Calculated properties

formula; symmetry; case; theory; N(E) within ~0.2 eV of EF [states/eV per atom]
InSn2Te3; P-3m1; -; WC; 0.403
YCdGa; P6_3mc, no. 186; under 4 GPa pressure; WC; 0.172